First-principles data

We ran AM05 on HgMn3STe3 (space group #38) (remark: not the ground state; doubtful: it includes the strain energy of another functional's geometry) and found that its formation energy is 0.01 eV per atom.
When MgPt2Cd (space group #139) is calculated with MACE-MPA-0 (machine-learned potential), the bulk modulus is 131 GPa.
We ran MGGAC on MgBi2F8 (space group #12) and found that its theoretical band gap is 5.56 eV.
When CaLiAuAl (space group #36) is calculated with PBEsol, the elastic Debye temperature is 238.7 K.
When RbCrF6 (space group #148) is calculated with r²SCAN, the volume is 14.9 Å³ per atom.
When Na4AgCl5 (space group R-3m) is calculated with r²SCAN+D3(BJ)-ATM (remark: without LO-TO splitting), the highest zone-center phonon is 259 cm⁻¹.
When ZnY2O4 (space group #227) is calculated with r²SCAN, the formation energy is -3.05 eV per atom.
We ran PBEsol on Tl2VF6 (space group Fm-3m) and found that its spin polarisation near the Fermi level is 100 % and its largest spin moment on one atom is 0.832 μB.
We ran HSE06 on Lu3TaO7 (space group #20) (constrained to the La3TaO7 lattice) and found that its theoretical band gap is 5.07 eV.
When Ag2HfP2 (space group #164) is calculated with LAK, the theoretical smallest direct gap is 0.239 eV.
We ran MACE-MPA-0 (machine-learned potential) on YCo2BGe (space group #107) and found that its volume is 13.7 Å³ per atom.
We ran optB88-vdW on Pt4S3Se2Te3 (space group #156) (remark: doubtful) and found that its density of states within about 0.4 eV of the Fermi level is 0.590 states/eV per atom.
When MnAu2Ga (space group #225) (uniaxial [110] strain of +2.4%, laterally clamped) is calculated with HSE06, the density of states within about 0.2 eV of the Fermi level is 0.276 states/eV per atom, the spin polarisation near the Fermi level is -15.69 %, the largest spin moment on one atom is 4.529 μB, the energy relative to the unstrained cell is 3.821 meV/atom and the uniaxial stress, positive in tension is 3.017 GPa.
We ran PBEsol on Ni2Fe3 (space group #71) and found that its formation energy is 0.01 eV per atom.
We ran r²SCAN on TiPtGe (space group #187) and found that its formation energy is -0.80 eV per atom.
We ran PET-OMAD-S (machine-learned potential) on fluorite-type PtSn2 and found that its lowest optical phonon at the zone centre (negative if imaginary) is 128.3 cm⁻¹.
We ran HSE06 on YAgS2 (space group #113) and found that its lattice constant a is 6.546 Å, its lattice constant c is 4.093 Å, its density is 4.940 g/cm³, its mean distance to the nearest neighbour is 2.635 Å and its mean distance from Y to its 6 nearest neighbours is 2.767 Å.
When Cu5PdSn2 (space group I4/mmm) is calculated with mBEEF, the density of states within about 0.4 eV of the Fermi level is 0.308 states/eV per atom.
When Cr2TiNbHf2N6 (space group C2) is calculated with PET-OMat-S (machine-learned potential) (remark: doubtful: the cell and its end members may not have kept one structure), the energy of mixing from CrTiHfN3 and CrNbHfN3 in the Imm2 structure is 0.663 meV/atom.
We ran SevenNet-l3i5 (machine-learned potential) on CuRh3Al4 (space group #47) and found that its formation energy is -0.90 eV per atom.
We ran HSE06 on germanium(IV) selenide (GeSe2) (space group #136) and found that its theoretical band gap is 0.00 eV. When GeSe2 (amorphous) is measured, the optical gap is 2.25 eV.
When CdGePBi (space group #24) is calculated with AM05, the formation energy is 0.11 eV per atom.
When AgCuAlIn3 (space group I212121) is calculated with rev-vdW-DF2 (remark: doubtful: it includes the strain energy of another functional's geometry), the formation energy is 0.02 eV per atom.
We ran PET-MAD-S 1.6 (machine-learned potential) on Y6Cd2AlIn3 (space group #107) and found that its volume is 25.8 Å³ per atom.